Calculated properties

- Ba8In8O19 in Cm: r2SCAN κph,a (300 K, r2SCAN BTE) 1.96 W/m·K, κL along b at 300 K (r2SCAN, phonon BTE) 1.69 W/m·K, κL along c at 300 K (r2SCAN-BTE) 2.05 W/m·K, phonon MFP at 50% of cumulative κL at 300 K from the Boltzmann transport equation with r2SCAN 37.5 nm, isotope-pure κph at T = 300 K, averaged over directions (BTE, r2SCAN) 1.90 W/m·K, Γ_4ph/Γ_total of heat-carrying phonons at 300 K (r2SCAN, BTE) 9.2 %
- InGa2N3 in Cc: r²SCAN+rVV10 κph,a (300 K, r2SCAN BTE) 66.30 W/m·K, κL along b at 300 K (r2SCAN, phonon BTE) 62.37 W/m·K, κL along c at 300 K (r2SCAN-BTE) 67.24 W/m·K, phonon MFP at 50% of cumulative κL at 300 K from the Boltzmann transport equation with r2SCAN 375.5 nm, isotope-pure κph at T = 300 K, averaged over directions (BTE, r2SCAN) 69.00 W/m·K, Γ_4ph/Γ_total of heat-carrying phonons at 300 K (r2SCAN, BTE) 3.9 %
- Tl2PdAs4Se6S2 in P-1: r²SCAN+rVV10 κph,a (300 K, r2SCAN BTE) 0.67 W/m·K, κL along b at 300 K (r2SCAN, phonon BTE) 0.35 W/m·K, κL along c at 300 K (r2SCAN-BTE) 0.26 W/m·K, phonon MFP at 50% of cumulative κL at 300 K from the Boltzmann transport equation with r2SCAN 10.2 nm, isotope-pure κph at T = 300 K, averaged over directions (BTE, r2SCAN) 0.45 W/m·K, Γ_4ph/Γ_total of heat-carrying phonons at 300 K (r2SCAN, BTE) 16.2 %
- TaPtAl in Cmcm: r2SCAN (remark: without scattering by electrons; metallic, and in good metals electrons carry most of the heat; the lattice part leaves out scattering by electrons, so may be too high) κph,a (300 K, r2SCAN BTE) 15.32 W/m·K, κL along b at 300 K (r2SCAN, phonon BTE) 7.62 W/m·K, κL along c at 300 K (r2SCAN-BTE) 8.59 W/m·K, isotope-pure κph at T = 300 K, averaged over directions (BTE, r2SCAN) 10.58 W/m·K, κL along the highest-κ direction at 300 K (r2SCAN, BTE) 15.32 W/m·K
- Rb7NbBi2Sb2 in Pmn21: r²SCAN+rVV10 κph,a (300 K, r2SCAN BTE) 0.26 W/m·K, κL along b at 300 K (r2SCAN, phonon BTE) 0.27 W/m·K, κL along c at 300 K (r2SCAN-BTE) 0.31 W/m·K, phonon MFP at 50% of cumulative κL at 300 K from the Boltzmann transport equation with r2SCAN 10.5 nm, isotope-pure κph at T = 300 K, averaged over directions (BTE, r2SCAN) 0.28 W/m·K, Γ_4ph/Γ_total of heat-carrying phonons at 300 K (r2SCAN, BTE) 13.3 %
- AlAsO4 in I-4: r2SCAN κph,a (300 K, r2SCAN BTE) 8.39 W/m·K, κL along b at 300 K (r2SCAN, phonon BTE) 8.39 W/m·K, κL along c at 300 K (r2SCAN-BTE) 5.42 W/m·K, phonon MFP at 50% of cumulative κL at 300 K from the Boltzmann transport equation with r2SCAN 13.7 nm, isotope-pure κph at T = 300 K, averaged over directions (BTE, r2SCAN) 7.40 W/m·K, Γ_4ph/Γ_total of heat-carrying phonons at 300 K (r2SCAN, BTE) 43.9 %
- NiPtS2 in P42/m: r2SCAN (remark: without scattering by electrons) κph,a (300 K, r2SCAN BTE) 23.85 W/m·K, κL along b at 300 K (r2SCAN, phonon BTE) 23.85 W/m·K, κL along c at 300 K (r2SCAN-BTE) 15.85 W/m·K, isotope-pure κph at T = 300 K, averaged over directions (BTE, r2SCAN) 21.64 W/m·K, κL along the highest-κ direction at 300 K (r2SCAN, BTE) 23.85 W/m·K
- beta-AgGaO2: r2SCAN κph,a (300 K, r2SCAN BTE) 0.75 W/m·K, κL along b at 300 K (r2SCAN, phonon BTE) 1.03 W/m·K, κL along c at 300 K (r2SCAN-BTE) 0.89 W/m·K, phonon MFP at 50% of cumulative κL at 300 K from the Boltzmann transport equation with r2SCAN 2.2 nm, isotope-pure κph at T = 300 K, averaged over directions (BTE, r2SCAN) 0.89 W/m·K, Γ_4ph/Γ_total of heat-carrying phonons at 300 K (r2SCAN, BTE) 32.2 %
- Mg14CdZnO16 in P4/mmm: r2SCAN κph,a (300 K, r2SCAN BTE) 15.60 W/m·K, κL along b at 300 K (r2SCAN, phonon BTE) 15.60 W/m·K, κL along c at 300 K (r2SCAN-BTE) 15.94 W/m·K, phonon MFP at 50% of cumulative κL at 300 K from the Boltzmann transport equation with r2SCAN 163.5 nm, isotope-pure κph at T = 300 K, averaged over directions (BTE, r2SCAN) 16.21 W/m·K, Γ_4ph/Γ_total of heat-carrying phonons at 300 K (r2SCAN, BTE) 4.5 %
- Ag2Ti2VO6(PO4) in Pna21: r²SCAN+rVV10 κph,a (300 K, r2SCAN BTE) 0.85 W/m·K, κL along b at 300 K (r2SCAN, phonon BTE) 0.94 W/m·K, κL along c at 300 K (r2SCAN-BTE) 0.97 W/m·K, phonon MFP at 50% of cumulative κL at 300 K from the Boltzmann transport equation with r2SCAN 0.7 nm, isotope-pure κph at T = 300 K, averaged over directions (BTE, r2SCAN) 0.93 W/m·K, Γ_4ph/Γ_total of heat-carrying phonons at 300 K (r2SCAN, BTE) 18.4 %
- CaGe2O5 in Pbam: r2SCAN κph,a (300 K, r2SCAN BTE) 7.68 W/m·K, κL along b at 300 K (r2SCAN, phonon BTE) 11.49 W/m·K, κL along c at 300 K (r2SCAN-BTE) 11.96 W/m·K, phonon MFP at 50% of cumulative κL at 300 K from the Boltzmann transport equation with r2SCAN 63.5 nm, isotope-pure κph at T = 300 K, averaged over directions (BTE, r2SCAN) 10.56 W/m·K, Γ_4ph/Γ_total of heat-carrying phonons at 300 K (r2SCAN, BTE) 3.4 %
- ScGaO3 in P63cm: r2SCAN κph,a (300 K, r2SCAN BTE) 12.78 W/m·K, κL along b at 300 K (r2SCAN, phonon BTE) 12.78 W/m·K, κL along c at 300 K (r2SCAN-BTE) 13.27 W/m·K, phonon MFP at 50% of cumulative κL at 300 K from the Boltzmann transport equation with r2SCAN 58.1 nm, isotope-pure κph at T = 300 K, averaged over directions (BTE, r2SCAN) 13.21 W/m·K, Γ_4ph/Γ_total of heat-carrying phonons at 300 K (r2SCAN, BTE) 3.6 %